Simulation summary

Compound & Symmetry & Method & net spin moment [μB/atom] \\
\hline
RuOs3Si4 & Im-3m & DFT (r2SCAN) & 0.00 \\
B1 CeC & - & DFT (r2SCAN) & 0.00 \\
Y4RhAl12 & Im-3m & DFT (r2SCAN) & 0.00 \\
Tl$_{2}$BiInS$_{4}$ & R$\bar{3}$m & DFT (r2SCAN) & 0.00 \\
YTiRuO$_{6}$ & P2$_{1}$/c & DFT (r2SCAN) & 0.00 \\
La2PoTe3 & P-4m2 & r2SCAN+rVV10 & 0.00 \\
MgBeC & P4/nmm & r2SCAN+rVV10 & 0.00 \\
Mg5Pt5Sb & P3m1 & r2SCAN+rVV10 & 0.00 \\
Li$_{4}$ZnP$_{2}$ & R3m & r2SCAN+rVV10 & 0.00 \\
Ti(SeO$_{3}$)$_{2}$ & P2$_{1}$/c & r2SCAN+rVV10 & 0.00 \\
ScBeB & P6$_{3}$/mmc & DFT (PBEsol) & 0.00 \\
ordered Na$_{2}$Sn$_{0.5}$Ge$_{0.5}$BrCl$_{3}$ & Cm & r2SCAN+rVV10 & 0.00 \\
CaGaB$_{3}$O$_{7}$ & Cmme & DFT (r2SCAN) & 0.00 \\
ZnSb2 & P41212 & DFT (r2SCAN) & 0.00 \\
Mg$_{3}$Zr$_{4}$N$_{7}$ & Cmmm & DFT (PBEsol) & 0.00 \\
Mg3Cu2H & I4/mmm & DFT (r2SCAN) & 0.00 \\
YCu$_{3}$Sc$_{2}$S$_{6}$ & R3 & DFT (r2SCAN) & 0.00 \\
NbV3O6 & R3 & r2SCAN+U & 0.20 \\
Na4Bi2O & P2/m & vdW-DF3-opt2 & 0.00 \\
BN & Amm2 & DFT (r2SCAN) & 0.00 \\
Y$_{7}$In$_{2}$CN$_{4}$ & P$\bar{3}$m1 & DFT (r2SCAN) & 0.00 \\
Li$_{2}$Si$_{2}$O$_{5}$ & Imm2 & DFT (r2SCAN) & 0.00 \\
ScZr$_{2}$ & P6$_{3}$/mmc & DFT (r2SCAN) & 0.00 \\
Ta$_{3}$Zn$_{2}$GaC & Fd$\bar{3}$m & DFT (r2SCAN) & 0.00 \\
Ag$_{2}$AlBTe$_{4}$ & I$\bar{4}$ & DFT (r2SCAN) & 0.00 \\
LiLa$_{3}$Al$_{6}$Th$_{4}$Si$_{6}$O$_{10}$ & R3m & DFT (r2SCAN) & 0.00 \\
ordered W$_{0.5}$Mo$_{0.5}$S$_{2}$ & Pmma & r2SCAN+rVV10 & 0.00 \\
kesterite Ag$_{2}$ZnSnTe$_{4}$ & - & hybrid DFT (HSE06) & 0.00 \\
CsNbO$_{2}$F$_{2}$ & I4/mcm & DFT (r2SCAN) & 0.00 \\
Ra$_{2}$CuO$_{3}$ & Cmcm & r2SCAN+U & 0.00 \\
Sr$_{2}$Mg$_{2}$Ta$_{3}$Fe$_{2}$Ni$_{2}$Sb$_{3}$As$_{2}$S$_{2}$ & I$\bar{4}$m2 & DFT (r2SCAN) & 0.00 \\
CuCdPt2O6 & Cmmm & r2SCAN+U & 0.00 \\